DFT results

## Ga2ZnSc [R-3m]
MS2 results
remark: doubtful: it includes the strain energy of another functional's geometry
formation energy per atom: -0.36 eV atom⁻¹

## L12 ZrPt3 [Pm-3m]
MS-PBEl results
formation energy per atom: -1.10 eV atom⁻¹
measured: ZrPt3 (P63/mmc): formation enthalpy = -552 kJ/mol (298 K)

## CaAl2As2 [R-3m]
r2SCAN results
formation energy per atom: -0.83 eV atom⁻¹

## In2Zn2CdO6 [R3m]
MACE-MPA-0 (machine-learned potential) results
formation energy per atom: -1.51 eV atom⁻¹

## Zn2SiO4 [Cmc21]
PBEsol results
formation energy per atom: -1.89 eV atom⁻¹
measured: Zn2SiO4 (phenakite type, R-3): formation enthalpy = -1636.8 kJ/mol

## wurtzite-kesterite silver zinc tin sulfide
LDA results
remark: doubtful: it includes the strain energy of another functional's geometry
formation energy per atom: -0.42 eV atom⁻¹

## CdPbS2 [Amm2]
SCAN+rVV10 results
formation energy per atom: -0.51 eV atom⁻¹

## GaIn2Lu2N5 [R-3m]
r2SCAN results
formation energy per atom: -0.79 eV atom⁻¹

## Rb2Cs2OBr2 [I4/mmm]
optB88-vdW results
formation energy per atom: -1.96 eV atom⁻¹

## Al6VHf [P4/mmm]
r2SCAN results
formation energy per atom: -0.37 eV atom⁻¹

## CuPtMo6 [Pm-3]
HSE06 results
remark: doubtful: it includes the strain energy of another functional's geometry
formation energy per atom: 0.07 eV atom⁻¹

## MoTaN [P4/nmm]
optPBE-vdW results
formation energy per atom: -0.83 eV atom⁻¹

## PdTa [P4/mmm]
r2SCAN results
formation energy per atom: -0.28 eV atom⁻¹

## TlNaSe2 [P-6m2]
r2SCAN results
formation energy per atom: -0.66 eV atom⁻¹

## SnPbAg2S2Se2 [C2]
TPSS results
formation energy per atom: -0.29 eV atom⁻¹

## In2Mg6Ca [P4/mmm]
HSE06 results
formation energy per atom: -0.13 eV atom⁻¹

## Al4Se3S2 [C2/m]
r2SCAN results
formation energy per atom: -0.82 eV atom⁻¹

## Ni4La2AsPN2 [Amm2]
SevenNet-l3i5 (machine-learned potential) results
formation energy per atom: -0.84 eV atom⁻¹

## In3AlP3Sb [Pmm2]
optB88-vdW results
remark: doubtful: it includes the strain energy of another functional's geometry
formation energy per atom: -0.25 eV atom⁻¹

## Ag5Pt [P-62m]
PET-MAD-S 1.6 (machine-learned potential) results
formation energy per atom: 0.00 eV atom⁻¹

## NiRhRuTa [Pmmm]
LDA results
formation energy per atom: -0.39 eV atom⁻¹

## InAgYCa [F-43m]
LDA results
remark: doubtful: it includes the strain energy of another functional's geometry
formation energy per atom: -0.43 eV atom⁻¹

## ZnFeMn2 [P4/mmm]
r2SCAN results
remark: doubtful: the cell isn't fully relaxed
formation energy per atom: 0.04 eV atom⁻¹

## CoIrZrMg [F-43m]
LDA results
remark: doubtful: it includes the strain energy of another functional's geometry
formation energy per atom: -0.47 eV atom⁻¹

## SnInZn6 [P-6m2]
AM05 results
formation energy per atom: 0.14 eV atom⁻¹

## Al4CuSi [R-3m]
LDA results
remark: doubtful: it includes the strain energy of another functional's geometry
formation energy per atom: -0.07 eV atom⁻¹

## Bi2Pt2Pd [R-3m]
LDA results
remark: doubtful: it includes the strain energy of another functional's geometry
formation energy per atom: -0.20 eV atom⁻¹

## Ag3PtTa2 [R-3m]
r2SCAN results
formation energy per atom: 0.45 eV atom⁻¹

## CdCuI3 [C2/m]
r²SCAN+D3(BJ) results
formation energy per atom: -0.68 eV atom⁻¹

## Cd5Ca [P6/mmm]
PBEsol+SOC results
formation energy per atom: -0.19 eV atom⁻¹

## ThCr2Si2-type Co2SrSi2
PBEsol results
formation energy per atom: -0.58 eV atom⁻¹

## CrMo4 [I4/m]
SevenNet-l3i5 (machine-learned potential) results
formation energy per atom: 0.02 eV atom⁻¹